Crystal, Symmetry, System, Theory, Remark, Result, measured
ZrNbN2, "P4/mmm, no. 123", (001) plane strained biaxially by +1.2%, GGA-PBE, -, lowest zone-center optical phonon frequency (negative if imaginary) 144.8 cm⁻¹, -
wurtzite SiC, -, (0001) plane strained biaxially by -0.5%, GFN1-xTB (tight binding), -, theoretical minimum vertical band gap 4.194 eV, "unstrained SiC (cubic, F-43m): smallest direct gap = 6.0 eV (300 K)"
GaAl6PAs6, "Cm, no. 8", -, PET-MAD-S 1.6 (machine-learned potential), -, ΔEf -0.61 eV atom⁻¹, -
half-Heusler DyPtBi, -, (001) plane strained biaxially by -1.5%, PET-OMat-S (machine-learned potential), -, strain-induced change in total energy 5.514 meV atom⁻¹; avg. in-plane stress (+ = tension) -2.378 GPa, -
RbPb2PBr2, P-6m2, +2% biaxial strain in the (0001) plane, r²SCAN, -, lowest zone-center optical phonon frequency (negative if imaginary) 28.25 cm⁻¹, -
InLiO, P4/mmm, -, GGA-PBEsol, -, ΔEf -1.17 eV atom⁻¹, -
Sb2AlAs3, "P3m1, no. 156", in the unit cell of In2AlAs3, rSCAN, -, DOS near EF (about ±0.2 eV) 0.397 states/eV per atom, -
ordered TiNI0.5Br0.5, "Pmm2, no. 25", -, SevenNet-0+D3(BJ) (machine-learned potential), -, K0 41 GPa, -
ZrWMo2N4, "P2/m, no. 10", -, GGA-PBE, doubtful: it includes the strain energy of another functional's geometry, ΔEf -0.67 eV atom⁻¹, -
CaMg2Sb2, "P-3m1, no. 164", -, DFT-LDA, -, theoretical band gap 0.70 eV, -
Ta, "Im-3m, no. 229", -, optB86b-vdW, -, K0 206 GPa, "bulk modulus = 194 GPa (bcc, ultrasonic)"
Ba2HfRuO6, "P4/mmm, no. 123", "+1.6% equibiaxial strain in (001), other strain components zero", r²SCAN, not the ground state, DOS near EF (about ±0.2 eV) 0.239 states/eV per atom; spin polarization near the Fermi level -76.40 %; largest on-site spin moment 1.593 Bohr magnetons; avg. in-plane stress (+ = tension) 5.794 GPa, -
ScAgO3, P63cm, at 8 GPa, TPSS, -, atomic volume 11.9 A^3/atom, -
AuAg2In, P-6m2, -, GGA-PBEsol, without LO-TO splitting, maximum zone-center phonon frequency (no LO-TO splitting) 165 cm⁻¹, -
CaScFe4, "F-43m, no. 216", -, GGA-PBEsol, -, theoretical band gap 0.00 eV, -
BiVSe2Te2, "P2/m, no. 10", -, DFT-LDA, -, magnetic moment 0.00 μ_B/atom, -